Simulation summary

Sn9Si [R3m] (+2% biaxial strain in the (0001) plane) was studied in LDA, where its near-Fermi-level density of states (DOS, window half-width ≈ 0.2 eV) equals 0.081 states/eV per atom, its energy relative to the unstrained structure equals 7.783 meV atom⁻¹ and its mean in-plane normal stress in the tension-positive convention equals 1.841 GPa.

Within PBEsol, ordered Hf₀.₅Ti₁.₅MoPt [I4mm, tetragonal] ((110)-plane biaxial strain: +2.4%, cell clamped out of plane) is found to have a near-Fermi-level density of states (DOS, window half-width ≈ 0.2 eV) of 0.674 states/eV per atom, an energy relative to the unstrained structure of 23.21 meV atom⁻¹ and a mean in-plane normal stress in the tension-positive convention of 9.260 GPa.

SrCo2Pb2 [I4/mmm] was studied in LDA, where its near-Fermi-level density of states (DOS, window half-width ≈ 0.2 eV) equals 0.712 states/eV per atom.

Within SCAN, PtAg5 [P-62m] is found to have a near-Fermi-level density of states (DOS, window half-width ≈ 0.2 eV) of 0.295 states/eV per atom.

Within MS0, GaIrHfMg [F4̄3m, cubic] is found to have a near-Fermi-level density of states (DOS, window half-width ≈ 0.2 eV) of 0.403 states/eV per atom and a mean Fermi speed of 4.707 10⁵ m/s.

Within GAM, YCu3Ge [P4mm] is found to have a near-Fermi-level density of states (DOS, window half-width ≈ 0.2 eV) of 0.620 states/eV per atom.

Nb2TiMo [Cmm2] (on the lattice of Nb2WMo) was studied in SCAN, where its near-Fermi-level density of states (DOS, window half-width ≈ 0.2 eV) equals 1.256 states/eV per atom and its mean Fermi speed equals 3.546 10⁵ m/s.

Within PBEsol, La₄CSeS₂ [P2/m, monoclinic] (fixed Y₄CSeS₂ cell) is found to have a near-Fermi-level density of states (DOS, window half-width ≈ 0.2 eV) of 0.332 states/eV per atom.

Within r²SCAN, NiRaBr₆ [R3̄m, rhombohedral] (fixed RaPdBr₆ cell) is found to have a near-Fermi-level density of states (DOS, window half-width ≈ 0.2 eV) of 0.335 states/eV per atom.

Within r²SCAN+D3(BJ)-ATM, Y₃As₂Bi [P3̄m1, trigonal] (under biaxial strain of +0.8% in the (0001) plane) is found to have a near-Fermi-level density of states (DOS, window half-width ≈ 0.2 eV) of 0.150 states/eV per atom, an energy relative to the unstrained structure of 1.348 meV atom⁻¹ and a mean in-plane normal stress in the tension-positive convention of 1.022 GPa.

InGa2BSb4 [Pm] was studied in WC, where its near-Fermi-level density of states (DOS, window half-width ≈ 0.2 eV) equals 0.051 states/eV per atom.

Within PBEsol, Sn₄Ni [I4/mmm, tetragonal] is found to have a near-Fermi-level density of states (DOS, window half-width ≈ 0.2 eV) of 0.483 states/eV per atom.

Ru2CoAl4 [R-3m] (-1% uniaxial strain along [11-20]) was studied in BLYP, where its near-Fermi-level density of states (DOS, window half-width ≈ 0.2 eV) equals 0.499 states/eV per atom.

Within HSE06, BaAuAgSnGe [C2] is found to have a near-Fermi-level density of states (DOS, window half-width ≈ 0.2 eV) of 0.302 states/eV per atom.

alpha-Ti [P63/mmc] (+0.5% uniaxial strain along [11-20]) was studied in PBEsol, where its near-Fermi-level density of states (DOS, window half-width ≈ 0.2 eV) equals 1.131 states/eV per atom, its mean Fermi speed equals 2.689 10⁵ m/s, its energy relative to the unstrained structure equals 0.210 meV atom⁻¹ and its uniaxial tensile stress (negative in compression) equals 0.682 GPa.

Within r²SCAN-L, AlAu₃ [P6̄m2, hexagonal] is found to have a near-Fermi-level density of states (DOS, window half-width ≈ 0.2 eV) of 0.244 states/eV per atom and a mean Fermi speed of 8.074 10⁵ m/s.

ordered Zr₀.₅Ti₀.₅As [R3̄m, rhombohedral] was studied in r²SCAN, where its near-Fermi-level density of states (DOS, window half-width ≈ 0.2 eV) equals 0.624 states/eV per atom, its mean Fermi speed equals 4.337 10⁵ m/s, its direction-averaged Drude plasma frequency equals 4.660 eV, its ωp (basal plane) equals 4.688 eV, its intraband plasma frequency ωp (E ∥ c) equals 4.605 eV and its ρ × λ (directional average) equals 11.88 10⁻¹⁶ Ω m².

Zr4CoAg [P4/mmm] was studied in r²SCAN+rVV10, where its near-Fermi-level density of states (DOS, window half-width ≈ 0.2 eV) equals 0.532 states/eV per atom, its degree of spin polarisation around EF equals -12.68 % and its largest atomic spin magnetic moment equals 1.493 Bohr magnetons.

Ta₂WV₂ [R3̄m, rhombohedral] was studied in SCAN, where its near-Fermi-level density of states (DOS, window half-width ≈ 0.2 eV) equals 1.291 states/eV per atom.

Ni₅Ir [Cmmm, orthorhombic] (under biaxial strain of -0.75% in the (010) plane) was studied in BEEF-vdW, where its near-Fermi-level density of states (DOS, window half-width ≈ 0.2 eV) equals 1.542 states/eV per atom, its degree of spin polarisation around EF equals -47.33 % and its largest atomic spin magnetic moment equals 0.680 Bohr magnetons.

Within LDA (VWN), diniobium nitride [P4₂/mnm, tetragonal] is found to have a near-Fermi-level density of states (DOS, window half-width ≈ 0.2 eV) of 0.693 states/eV per atom.

Within BLYP, Cu₃InO₂ [R3̄m, rhombohedral] (external pressure of 10 GPa) is found to have a near-Fermi-level density of states (DOS, window half-width ≈ 0.2 eV) of 0.117 states/eV per atom.

Within HISS, Sc2AgAl [Cmcm] is found to have a near-Fermi-level density of states (DOS, window half-width ≈ 0.2 eV) of 0.484 states/eV per atom.

Ru₃P₂ [P3̄m1, trigonal] was studied in LDA, where its near-Fermi-level density of states (DOS, window half-width ≈ 0.2 eV) equals 0.515 states/eV per atom.